Simulation summary

With DFT-r2SCAN, we obtain for hexagonal Fe6Si2B [P-62m, No. 189] a TDDFT reflectance at 58.4 nm of 23.6 %, a TDDFT reflectance at 30.4 nm of 0.72 %, an absorption length at 58.4 nm (TDDFT) of 8.3 nm and an absorption length at 30.4 nm (TDDFT) of 24.5 nm.
Calculations on PbPd2O4 [I41/a] with DFT-PBEsol yield a shear modulus G of 51 GPa and an elastic modulus (E) of 134 GPa.
With DFT-r2SCAN, we obtain for tetragonal NaBa4Cd3 [P4/mmm, No. 123] a room-temperature resistivity of 68.0 uOhm cm.
Calculations on a (111)-oriented monoclinic V5C2 surface [C2/m, No. 12] with DFT-r2SCAN yield a specific surface energy of 3.01 J/m^2.